Simulation summary

r2SCAN, averaged at 300 K, over all directions gives CaCu2O2 in #141 a mean hole mass of 1.69 mₑ. r2SCAN+rVV10, averaged at 300 K gives Zn3(BO3)2 in #2 a mean hole mass of 3.37 mₑ. r2SCAN+rVV10, without spin-orbit coupling, averaged at 300 K, over all directions predicts that RbKNa2Bi2Si2O7(CO3)2 in P1 has a mean hole mass of 14.17 mₑ. r2SCAN, without spin-orbit coupling, averaged at 300 K, over all directions gives SrCu2GeSe4 in #40 a mean hole mass of 1.04 mₑ. r2SCAN, averaged at 300 K, over all directions predicts that CaSiO3 in I4/mcm has a mean hole mass of 1.34 mₑ. r2SCAN, averaged at 300 K, over all directions predicts that Tl4Sr8AlNb10ReO40 in #83 has a mean hole mass of 7.47 mₑ. r2SCAN+rVV10, averaged at 300 K predicts that Zn2SiO4 in #122 has a mean hole mass of 5.09 mₑ. r2SCAN+rVV10, without spin-orbit coupling, averaged at 300 K, over all directions gives CdBeSe2 in #122 a mean hole mass of 0.68 mₑ. r2SCAN+rVV10, averaged at 300 K predicts that TlHo3(AsO4)4 in #115 has a mean hole mass of 3.22 mₑ. r2SCAN+rVV10, averaged at 300 K gives SiBAsO6 in P212121 a mean hole mass of 10.54 mₑ. r2SCAN, averaged at 300 K, over all directions gives orthorhombic LiGaS2 a mean hole mass of 1.17 mₑ. r2SCAN+rVV10, averaged at 300 K gives GaAsO4 in #20 a mean hole mass of 4.84 mₑ.